First-principles data

BrCa₂Cl₅Cs₂ in I422, #97; r2SCAN+rVV10; lowest optical phonon frequency at Γ 33 cm-1; ω_max(Γ) without LO-TO splitting 275 cm-1